| Formula | Symmetry | Case | Theory | Remark | Result |
|---|---|---|---|---|---|
| tetragonal CoCu4Ti3 | P4mm, #99 | strained +3.6% in shear between [110] and [001] | r2SCAN | - | spectral reflectance at 589 nm 61.36 %; 589 nm refractive index 2.670; imaginary part of the refractive index at 589 nm 3.764; 193 nm refractive index 1.029; imaginary part of the refractive index at 193 nm 1.934 |
| tetragonal GeNbZr | P4/nmm, #129 | - | LDA | doubtful: it includes the strain energy of another functional's geometry | formation enthalpy -0.74 eV atom⁻¹ |
| hexagonal ordered V2In0.5Al0.5C | P-6m2, #187 | - | PBEsol+DMFT | - | largest long-lived d-shell local moment in the paramagnetic state 0.178 μB; maximum instantaneous local moment of a d shell 1.814 μB; effective mass enhancement 1.224 |
| tetragonal CuGe3Sr | I4mm, #107 | - | PET-OMAD-S (machine-learned potential) | - | lowest optical phonon frequency at Γ (imaginary shown as negative) 88.88 1/cm |